Computed values

triclinic C32H30CoN2O10 in P-1, #2 was studied in r2SCAN+rVV10, where its calculated band-gap energy equals 1.79 eV.

Within HSE06 hybrid DFT, trigonal LiAgMoCl6 in P-31c, #163 is found to have a calculated band-gap energy of 1.16 eV.

Within HSE06 hybrid DFT, NaInPb in P4/nmm is found to have a calculated band-gap energy of 0.00 eV.

CdGaON in Pca21 was studied in HSE06 hybrid DFT, where its calculated band-gap energy equals 1.65 eV.

Within r2SCAN meta-GGA, cubic MgZrPdAg in F-43m, #216 is found to have a calculated band-gap energy of 0.00 eV.

Within HSE06 hybrid DFT, monoclinic Ho2OsGe2 in C2/m, #12 (remark: 4f levels left out) is found to have a calculated band-gap energy of 0.00 eV.

Within HSE06 hybrid DFT, monoclinic Na4LiV3O8 in C2/m, #12 is found to have a calculated band-gap energy of 2.09 eV.

Within HSE06 hybrid DFT, rhombohedral KTlAg2Cl6 in R3, #146 is found to have a calculated band-gap energy of 1.92 eV.

BaTcO4Cl in C2/m was studied in HSE06 hybrid DFT, where its calculated band-gap energy equals 2.90 eV.

Within r2SCAN+rVV10, triclinic C18H20N2O4S2 in P-1, #2 is found to have a calculated band-gap energy of 3.16 eV.

orthorhombic TaS2 in Fmm2, #42 was studied in HSE06 hybrid DFT, where its calculated band-gap energy equals 0.00 eV.

Within r2SCAN+rVV10, trigonal PdZrTe2 in P3m1, #156 is found to have a calculated band-gap energy of 0.18 eV.

Within r2SCAN meta-GGA, trigonal Cs2LiAlH6 in P-3m1, #164 is found to have a calculated band-gap energy of 3.29 eV.

Y3InC3 in Pmma was studied in r2SCAN meta-GGA, where its calculated band-gap energy equals 0.00 eV.

trigonal Mn2Ga2Si in P-3m1, #164 was studied in r2SCAN meta-GGA, where its calculated band-gap energy equals 0.00 eV.

Within r2SCAN meta-GGA, orthorhombic Y2CuSn in Amm2, #38 is found to have a calculated band-gap energy of 0.00 eV.

Within HSE06 hybrid DFT, MgH2 in Pnma is found to have a calculated band-gap energy of 2.78 eV.

orthorhombic PdAu in Pmma, #51 was studied in r2SCAN meta-GGA, where its calculated band-gap energy equals 0.00 eV.

Within r2SCAN meta-GGA, orthorhombic Ba2ZnSn3 in Pmm2, #25 is found to have a calculated band-gap energy of 0.00 eV.

Within HSE06 hybrid DFT, RbAlTi3O8 in Cm is found to have a calculated band-gap energy of 4.26 eV.

PuNiAs in P63/mmc was studied in HSE06 hybrid DFT, where its calculated band-gap energy equals 0.00 eV.

Within HSE06 hybrid DFT, PbBi6S10 in R-3m is found to have a calculated band-gap energy of 1.22 eV.

Within r2SCAN meta-GGA, Sc5MgAu6 in Immm is found to have a calculated band-gap energy of 0.00 eV.

Within HSE06 hybrid DFT, perovskite CsCdF3 is found to have a calculated band-gap energy of 5.42 eV.